Calculated properties

Calculations on AlI3 in P21/c with BLYP (remark: it relaxed far from the starting structure) yield a formation enthalpy of -0.8 eV atom⁻¹. In the lab, it shows a formation enthalpy of -72.8 kcal/mol (298 K).

Calculations on ErCl3 in C2/m with DFT-LDA yield a lattice constant a of 6.657 Å, a b-axis length of 11.453 Å, a c-axis lattice parameter of 6.152 Å and a lattice angle β of 110.92 degrees.

Calculations on α-WCl6 with r2SCAN0 yield a calculated direct band gap of 3.75 eV.

With optB88-vdW, we obtain for wurtzite-stannite Cu2CdSiS4 a calculated E_gap of 0.9 eV. Experimentally, it has a band gap of 2.45 eV (wurtz-stannite, 300 K, indirect).